At the GGA-PBEsol level, the (100) surface of EuAu2Ge2 in I4/mmm (4.4 Å film) shows a spin polarisation near the Fermi level of 51.11 % and a largest local magnetic moment (spin contribution) of 6.838 μB.